Computed values

## H interstitial in low-density amorphous InGaZnO4 (5.53 g/cm³), 32 sampled sites that can trap electrons, Fermi level at the conduction band minimum
HISS results
remark: a learned potential made the glass
percentage of sites whose stable charge state is -1: 9 %